Simulation summary

AcRhO3 (space group Pm-3m) by DFT-r2SCAN → ΔE_f -2.25 eV per atom
Sr3RhO5 (space group Pmc2_1) by DFT-r2SCAN (remark: the magnetic order is undecided) → net magnetic moment μ 0.33 μ_B/atom
Sr2Ca2Fe6Ru2GeSi7 (space group P4mm) by DFT-r2SCAN → cell volume per atom 17.2 Å³/atom
WSeF2 (space group P3) by r²SCAN+U+rVV10 → ρ 7.10 g/cm³, decomposition energy (negative if stable) 42 meV/atom
Ca4SiO2 (space group P4/nmm) by DFT-r2SCAN → ΔE_f -2.02 eV per atom
Mn2Co4SiP (space group P4/mmm) by DFT-r2SCAN → largest local moment 3.23 Bohr magnetons, magnetisation μ_0M 1.47 T, abs((N_↑ − N_↓)/(N_↑ + N_↓)) at E_F 100 %, magnetic energy difference ΔE = E_other − E_FM (lowest-energy other order) 216 meV per magnetic atom
Ni2MoO6 (space group P-31m) by r²SCAN+U → ρ 5.90 g/cm³, decomposition energy (negative if stable) 168 meV/atom, DOS at the Fermi level 0.49 per eV per atom
GaPa4Se3 (space group Pm-3m) by DFT-r2SCAN → cell volume per atom 24.2 Å³/atom
CuTi4N3 (space group P63/mmc) by DFT-r2SCAN → ρ 5.63 g/cm³, decomposition energy (negative if stable) 78 meV/atom, cohesive energy (E_coh) 6.10 eV per atom, DOS at the Fermi level 0.40 per eV per atom
α-BeCl2 (space group Ibam) by optB86b-vdW → ρ 2.03 g/cm³; vs expt.: density 1.899 g/cm³ (orthorhombic, 298 K)
TiNbFe4Sn2 (space group P4/mmm) by DFT-PBEsol → modulus of elasticity in shear 81 GPa, elastic modulus 214 GPa
SrCrN2 (space group I-42d) by DFT-r2SCAN → ρ 4.87 g/cm³, cohesive energy (E_coh) 4.57 eV per atom, DOS at the Fermi level 0.197 per eV per atom
Gd2Zn2O5 (space group C2/m) by DFT-r2SCAN (remark: the magnetic order is undecided) → net magnetic moment μ 0.00 μ_B/atom
CeThO4 (space group P4/mmm) by DFT-r2SCAN → cell volume per atom 14.0 Å³/atom
MgMnCo3Ge (space group P63mc), (11-23) surface by r²SCAN+rVV10 → surface energy σ 2.11 J m-2
Zr8CrCo15 (space group R-3m) by DFT-r2SCAN → ρ 8.18 g/cm³, decomposition energy (negative if stable) 49 meV/atom, cohesive energy (E_coh) 5.19 eV per atom, DOS at the Fermi level 0.64 per eV per atom